| Compound | Symmetry | System | Theory | Remark | Result |
|---|---|---|---|---|---|
| R-3m NaHoS2(10-14) on a Pnma Sb2S3(100) substrate | - | - | r2SCAN+rVV10 | - | work of separation per unit area 0.295 J/m2; minimum interfacial distance 2.88 Å; interfacial dipole energy 0.0778 eV |
| Fm-3m Au(110) on an Ia-3 AgSbF6(110) substrate | - | - | r2SCAN+rVV10 | this method failed a lab check: work of separation | work of separation per unit area 0.681 J/m2 |
| P-6m2 ZrTe(10-10) on a Pm-3m Cu3Au(110) substrate, coincidence cell 4 | - | - | r2SCAN+rVV10 | - | work of separation per unit area 1.26 J/m2; minimum interfacial distance 2.68 Å; contact potential difference Φ(ZrTe) − Φ(Cu3Au) -0.142 eV |
| As(0001)/ML MoSi2N4 | - | - | r2SCAN+rVV10 with HSE06 band edges | this method failed a lab check: a barrier's change between two contacts, against spectra | n-type Schottky barrier height 0.871 eV; p-type Schottky barrier height 1.51 eV |
| P6_3mc CdS(0001)A on a R-3m Sb2Te2Se(0001) substrate | - | - | r2SCAN+rVV10 | - | work of separation per unit area 0.367 J/m2; minimum interfacial distance 3.18 Å; interfacial dipole energy 0.599 eV |
| MoS2 on BiOBr | - | - | r2SCAN+rVV10 with HSE06 band edges | this method failed a lab check: barrier for holes | VBM of BiOBr relative to MoS2 -1.84 eV |
| P6_3/mmc PtSn(10-11) on a P4/mbm Ta3B2(100) substrate | - | - | r2SCAN+rVV10 | - | work of separation per unit area 4.31 J/m2; minimum interfacial distance 2.17 Å; contact potential difference Φ(PtSn) − Φ(Ta3B2) 1.31 eV |
| Fm-3m NaBr(100) on an I4/mmm Ba2SnO4(001) substrate | - | - | r2SCAN+rVV10 | - | work of separation per unit area 0.641 J/m2; minimum interfacial distance 2.47 Å; interfacial dipole energy 2.07 eV |
| film of R3m BaTiO3(11-20) on P-42m AgIn5Se8(001) | - | - | r2SCAN+rVV10 with HSE06 band edges | - | VBM of BaTiO3 relative to AgIn5Se8 -1.34 eV; CBM of BaTiO3 relative to AgIn5Se8 1.15 eV |
| Im-3m W(110) on a Fm-3m ThO2(111) substrate, coincidence cell 2 | - | - | r2SCAN+rVV10 | - | minimum interfacial distance 2.07 Å; interfacial dipole energy 1.98 eV |
| film of Pnna GeAsSe(001) on Fm-3m Rb2TeCl6(100) | - | - | r2SCAN+rVV10 with HSE06 band edges | - | VBM of GeAsSe relative to Rb2TeCl6 -0.148 eV; CBM of GeAsSe relative to Rb2TeCl6 -0.946 eV |
| Fm-3m Ag(111) on a R-3m Ca2PI(0001) substrate | - | - | r2SCAN+rVV10 with HSE06 band edges | this method failed a lab check: a barrier's change between two metals on one substrate | n-type Schottky barrier height 0.705 eV; p-type Schottky barrier height 1.62 eV |
| Pnma IrSi(010) on a P4mm BaTiO3(110) substrate | - | - | r2SCAN+rVV10 with HSE06 band edges | this method failed a lab check: a barrier's change between two metals on one substrate | n-type Schottky barrier height 0.0329 eV; p-type Schottky barrier height 3.25 eV |
| Sb2Te2Se/In2Se3-tet heterobilayer | - | - | r2SCAN+rVV10 | - | interlayer binding energy 13.7 meV/Å²; d_int 3.54 Å; interface dipole potential step -0.102 eV |
| film of F-43m AlP(110) on Cc Cu2GeSe3(010) | - | - | r2SCAN+rVV10 with HSE06 band edges | - | VBM of AlP relative to Cu2GeSe3 -1.32 eV; CBM of AlP relative to Cu2GeSe3 0.466 eV |
| film of R-3m Sb2Te2Se(0001) on Fm-3m CdF2(111) | - | - | r2SCAN+rVV10 with HSE06 band edges | - | VBM of Sb2Te2Se relative to CdF2 4.01 eV; CBM of Sb2Te2Se relative to CdF2 -1.01 eV |
| F-43m GaAs(110) on a Pbam Bi2Al4O9(100) substrate, coincidence cell 2 | - | - | r2SCAN+rVV10 | - | work of separation per unit area 0.599 J/m2; minimum interfacial distance 1.83 Å; interfacial dipole energy 1.79 eV |
| Gd3Si5 on BeTe(001) | - | - | r2SCAN with HSE06 band edges | this method failed a lab check: a barrier's change between two contacts on one III–V crystal; this method failed a lab check: a barrier's change between two nitrides or other such compounds on Si or Ge; 4f levels left out | n-type Schottky barrier height 2.12 eV; p-type Schottky barrier height 0.283 eV |
| film of Pm-3m SrTiO3(100) on I-42d ZnSnP2(100), coincidence cell 2 | - | - | r2SCAN+rVV10 with HSE06 band edges | - | VBM of SrTiO3 relative to ZnSnP2 -1.94 eV; CBM of SrTiO3 relative to ZnSnP2 -0.324 eV |
| film of Pnma SrCaSi(001) on R-3m KNdS2(0001) | - | - | r2SCAN+rVV10 with HSE06 band edges | 4f levels left out | VBM of SrCaSi relative to KNdS2 3.08 eV; CBM of SrCaSi relative to KNdS2 0.848 eV |
| P-6m2 WN(0001) on a P2_1/m TiS3(001) substrate | - | - | r2SCAN+rVV10 | - | minimum interfacial distance 2.30 Å; interfacial dipole energy 0.470 eV |
| Im-3m Na(110) on a Pm-3m AuZn(110) substrate | - | - | r2SCAN+rVV10 | - | work of separation per unit area 1.30 J/m2; minimum interfacial distance 2.82 Å; contact potential difference Φ(Na) − Φ(AuZn) -1.97 eV |
| trigonal HfSc2N3 | P-3m1, #164 | - | r2SCAN | - | density 7.52 g/cm3; energy above the convex hull of competing phases 13 meV per atom; cohesive energy (E_coh) 6.96 eV atom⁻¹; electronic DOS g(EF) 0.17 per eV per atom |
| R-3m Sb(0001) on R-3m Ba3V2O8(0001) | - | - | r2SCAN+rVV10 | this method failed a lab check: work of separation | work of separation per unit area 0.233 J/m2 |
| film of Ima2 Ca2Al2O5(010) on Fm-3m BaTe(100) | - | - | r2SCAN+rVV10 with HSE06 band edges | - | VBM of Ca2Al2O5 relative to BaTe -1.96 eV; CBM of Ca2Al2O5 relative to BaTe 1.28 eV |
| monoclinic MgSr2TeO6 | C2/m, #12 | partner: Pd(001), face: (3 1 -1) | r2SCAN | - | r2SCAN work of adhesion to Pd(001) 1.06 J/m2; ratio of work of adhesion to work of cohesion for the interface with Pd(001) (DFT-r2SCAN) 0.30; interfacial energy with Pd(001) (r2SCAN) 2.04 J/m2 |
| I41/amd Sn(110) on P4/mbm Hf3Si2(100), fit 4 | - | - | r2SCAN+rVV10 | - | work of separation per unit area 2.45 J/m2; minimum interfacial distance 2.63 Å; contact potential difference Φ(Sn) − Φ(Hf3Si2) 1.11 eV |
| rhombohedral Bi2SeS2 | R-3m, #166 | - | r2SCAN+D4 | - | modulus of rigidity (G) 19 GPa; Young's modulus 48 GPa |
| P-6m2 WC(11-20) on R-3c Fe2O3(01-12) | - | - | r2SCAN+rVV10 with HSE06 band edges | this method failed a lab check: a barrier's change between two metals on one substrate | n-type Schottky barrier height 1.05 eV; p-type Schottky barrier height 2.40 eV |
| I4/mmm VNi3(101) on I-42d CuBSe2(103) | - | - | r2SCAN+rVV10 with HSE06 band edges | this method failed a lab check: a barrier's change between two metals on one substrate | n-type Schottky barrier height 1.56 eV; p-type Schottky barrier height 0.785 eV |
| Fm-3m ScSb(100) on a R-3m RbDyS2(0001) substrate | - | - | r2SCAN+rVV10 | - | minimum interfacial distance 3.79 Å; interfacial dipole energy 2.42 eV |
| Pnma Pd3B(001) on Pnma NdRhO3(100) | - | - | r2SCAN+rVV10 | this method failed a lab check: work of separation | work of separation per unit area 2.47 J/m2 |